Computed values

Si vacancy with added H near the interface of SiO2 on the polar faces of 4H-SiC, 3.2 Å into the 4H-SiC from interface 1, the Si face, (0001), of 4H-SiC against SiO2 by r²SCAN (remark: one site in one model; a metastable level in HSE06; the passivant doesn't stay bonded at the defect; the defect moves or rebonds away from this site; the same calculation in HSE06 missed its lab check) → E$_t$ − E$_v$ (+3/+2), 4H-SiC 0.13 eV